Calculations on a neutral Ti vacancy (next to 4 Ge, 6 Si and 4 Ta) in Ti2Ta2Ge3Si5 [C2] (24-atom cell) with WC yield a mean density of states in a window of roughly ±0.4 eV centred on E$_{F}$ of 0.321 states/eV per atom. With PET-MAD-S 1.6 (machine-learned potential), we obtain for P at the Se position (site 1 of 5) in Mo$_{2}$Nb$_{2}$S$_{3}$Se$_{5}$ [Cm] (1 out of 15) (remark: doubtful: it includes the strain energy of another functional's geometry) a substitution energy of 1.04 eV.